Calculated properties

Calculations on MgCd2Sc6In3 in C2/m with PET-OMat-S (machine-learned potential) yield an enthalpy of formation of -0.35 eV/atom. With r2SCAN meta-GGA, we obtain for Ta3In in P4/mmm a lattice parameter a of 3.435 Å, a cell length c of 6.360 Å, a mass density of 14.55 g/cm3 and an average nearest-neighbor distance of 2.871 Å.